First-principles data

tetragonal perovskite strontium hafnate, Co incorporated on the Hf sublattice (CoHf), 1 in every 6 substituted by DFT (r2SCAN) => total magnetization of the cell 1.002 μB, largest local spin magnetic moment μ_spin 0.914 μB